Mg2Pd3Sb (P-3m1), -1.2% biaxial strain in the (0001) plane; HSE06; electronic density of states near the Fermi level (within about 0.2 eV): 0.295 states/eV per atom; E$_{strained}$ − E$_{unstrained}$: 3.017 meV/atom; average in-plane stress (tensile positive): -2.634 GPa